Calculated properties

| formula | space group | case | method | theoretical minimum direct band gap [eV] |
|---|---|---|---|---|
| Mg3CdO4 | P3m1 | on the lattice of Mg3ZnO4 | HSEsol | 2.635 |